HSE06 hybrid DFT gives a neutral In vacancy in Y2InAlN4 (Pm) (32-atom cell) a computed HOMO-LUMO gap of 0.958 eV, a total magnetic moment per cell of 3 Bohr magnetons and a highest spin magnetic moment among all atomic sites of 0.649 Bohr magnetons.
DFT (PBEsol) predicts that HfTi₃C₂Se₂ (#156) has a computed HOMO-LUMO gap of 0.000 eV.
r2SCAN+D3(BJ) predicts that Ru substituting for W in 2H-WS2 (P63/mmc) (1 in 8) has a computed HOMO-LUMO gap of 0.000 eV.
r2SCAN+rVV10 predicts that As substituting for Te (As_Te) in CdHg₃Se₃Te (#160) (1 in 4) has a computed HOMO-LUMO gap of 0.000 eV.
DFT (PBEsol) gives Ni substituting for Ag (Ni_Ag) in AgCu₂PS₄ (#31) (1 in 4) a computed HOMO-LUMO gap of 0.000 eV.
r2SCAN meta-GGA predicts that a neutral Hg vacancy (next to 1 Se and 3 Te) in CdHg3Se2Te2 (R3m) (32-atom cell) has a computed HOMO-LUMO gap of 0.000 eV.
HSE06 hybrid DFT predicts that Pb substituting for Li (Pb_Li) (6-fold site) in Li₂MgCoF₆ (#146) (1 in 8) has a computed HOMO-LUMO gap of 0.120 eV, a total magnetic moment per cell of 11 Bohr magnetons and a highest spin magnetic moment among all atomic sites of 2.706 Bohr magnetons.
DFT (PBEsol) gives Ge substituting for P (Ge_P) (site 1 of 2) in Ga₃PAsSb (#156) (1 in 8) a computed HOMO-LUMO gap of 0.000 eV.
SCAN+rVV10 predicts that C substituting for P (C_P) (9-fold site) in TiIrP (#157) (1 in 9) has a computed HOMO-LUMO gap of 0.000 eV.
HSE06 hybrid DFT predicts that Sb substituting for S (Sb_S) in HgIn₄P₄S (#160) (1 in 4) has a computed HOMO-LUMO gap of 0.000 eV.
HSE06 hybrid DFT predicts that Bi substituting for Te (site 1 of 3) in a sheet of WMoSeTe3 (1 in 18) has a computed HOMO-LUMO gap of 0.000 eV.
vdW-DF3-opt2 gives HgZnSTe (#115) a computed HOMO-LUMO gap of 0.000 eV.
HSE06 hybrid DFT gives a neutral As vacancy (next to 6 Nb) in TaNb7As3P5 (C2) (32-atom cell) a computed HOMO-LUMO gap of 0.000 eV.
DFT-LDA predicts that a neutral In vacancy (site 1 of 4) in In4AlP4Sb (Cm) (30-atom cell) (remark: doubtful: the moment doesn't fit the electron count, so bands are partly filled on this k-mesh) has a computed HOMO-LUMO gap of 0.000 eV.
AM05 predicts that a neutral As vacancy (V_As) (4-fold site) in Al₃B₃P₄As₂ (#8) (48-atom cell) has a computed HOMO-LUMO gap of 0.074 eV.
HSE06 hybrid DFT predicts that Sb substituting for Al (Sb_Al) in Ti₄AlN₃ MAX phase (16.7% Sb) has a computed HOMO-LUMO gap of 0.000 eV.
r2SCAN+D3(BJ)-ATM gives S substituting for P (S_P) (site 2 of 4) in Ga₅Al₃N₄P₄ (#6) (1 in 8) a computed HOMO-LUMO gap of 0.000 eV.
GFN1-xTB (tight binding) gives a neutral Ge vacancy (V_Ge) (site 5 of 8) in SnGe₈Si₃ (#6) (24-atom cell) (remark: doubtful: a label or description may not fit the structure that was computed) a computed HOMO-LUMO gap of 0.000 eV.
HSE06 hybrid DFT gives a neutral O vacancy (V_O) (site 4 of 4) in Mn₂CuAs₂O₈ (#2) (26-atom cell) a computed HOMO-LUMO gap of 2.468 eV, a total magnetic moment per cell of 22 Bohr magnetons and a highest spin magnetic moment among all atomic sites of 4.603 Bohr magnetons.
evGW0@r2SCAN predicts that Hg substituting for Tl (Hg_Tl) in thallium bromide (#194) (1 in 18) has a computed HOMO-LUMO gap of 1.631 eV.
AM05 gives Rh substituting for Zn (Rh_Zn) in LiNbO3-type zinc metagermanate (1 in 8) a computed HOMO-LUMO gap of 0.000 eV.
EV93 gives V substituting for Si (site 2 of 3) in orthorhombic BaSi2 (Pnma) (1 in 16) a computed HOMO-LUMO gap of 0.000 eV.
HSE06 hybrid DFT gives Pb substituting for Al (site 1 of 2) in InGa5Al2As8 (R3m) (1 in 6) a computed HOMO-LUMO gap of 0.000 eV and a highest spin magnetic moment among all atomic sites of 0.104 Bohr magnetons.
r2SCAN+D3(BJ)-ATM gives MgVO3 (Cmcm) a computed HOMO-LUMO gap of 1.821 eV.